compound, symmetry, system, functional, thermopower at 600 K for a doping level of 1e+18 cm⁻³ [μV K⁻¹], thermopower at 600 K for a doping level of 1e+19 cm⁻³ [μV K⁻¹], thermopower at 600 K for a doping level of 1e+20 cm⁻³ [μV K⁻¹], thermopower at 600 K for a doping level of 1e+21 cm⁻³ [μV K⁻¹]
ScOCl, Pmmn, holes, r2SCAN with spin–orbit coupling, 808, 610, 412, 224
1T-titanium(IV) sulfide, -, conduction electrons, HSE06 with spin–orbit coupling, -438, -478, -288, -127